First-principles data

O_i in a-InGaZnO4 (quench rate 3 K/ps), charge -1, with O bonded to In at 2.17 Å, Zn at 2.20 Å, In at 2.28 Å
functional: r2SCAN meta-GGA
remark: a learned potential made the glass
net Bader charge of that oxygen atom: -0.92 e